First-principles data

Crystal  Symmetry  Theory  Result
TiV3C2N2  I4/mmm  HSE06  density of electronic states g(E) within roughly 0.2 eV on either side of the Fermi level 0.472 states/eV per atom
hexagonal Al  P6/mmm, #191  HSE06  density of electronic states g(E) within roughly 0.2 eV on either side of the Fermi level 0.404 states/eV per atom; average Fermi velocity 14.85 10⁵ m/s